Calculated properties

RPBE ΔSCF on r2SCAN+rVV10 geometries predicts that a surface Co atom (bonded to 9 Co, and to O of the adsorbate; 0.1 Å above the adsorbate-free surface's top heavy atom; one of 2 alike) beside intact adsorbed EtCOOH on bare Co(0001) (coverage 1.19 per nm²) (remark: its lab check passed, but had no case like this; about the mean of a spin-split line) has a XPS chemical shift of Co 2p3/2 from the substrate component of -0.25 eV.